{"compound": "bare (110) face of In0.5Ga0.5As", "system": "Ru atom (bonded to 4 O, and to As of the surface) of intact adsorbed RuO4, surface coverage 0.69 nm⁻²", "method": "r2SCAN ΔSCF on r2SCAN+rVV10 geometries", "remark": "not checked against measurements; the alloy is an ordered stand-in; a bond of the surface opens; less sure, as electrons probably drifted into a level that the hole pulls down; less sure for a transition metal in a compound", "core-level Ru 3d5/2 binding-energy shift (relative to Ru bonded to 4 O in gaseous RuO4) [eV]": -7.09, "final-state (screening) part of the Ru 3d5/2 shift (relative to Ru bonded to 4 O in gaseous RuO4) [eV]": -3.37}
{"compound": "bare Ru(0001)", "system": "Ru atom (bonded to 5 O, and to 2 Ru of the surface) of intact adsorbed Ru(acac)3, coverage 0.63 per nm²", "method": "PBEsol ΔSCF on r2SCAN+rVV10 geometries", "remark": "not checked against measurements; partly dissociated, with a bond stretched by over 18%; less sure for a transition metal in a compound", "core-level Ru 3d5/2 binding-energy shift (relative to Ru bonded to 10 C in gaseous RuCp2, after adding the adsorbate-free surface's work function) [eV]": 0.00}
{"compound": "Si0.5Ge0.5(100) passivated with OH on the Si end and H on the Ge end of every dimer, switching sides from one dimer to the next in the row", "system": "Ru atom (in O3Ru; bonded to 3 O, and to Ge of the surface) of reacted RuO4 (split into O2Ru (on Ge and Si), O (on Si) and O (on Ge and Si)), surface coverage 0.82 nm⁻²", "method": "HSE06 ΔSCF on r2SCAN+rVV10 geometries", "remark": "not checked against measurements; one random arrangement of the alloy; other products may be lower; less sure, as electrons probably drifted into a level that the hole pulls down; less sure for a transition metal in a compound", "core-level Ru 3d5/2 binding-energy shift (relative to Ru bonded to 4 O in gaseous RuO4) [eV]": -9.97}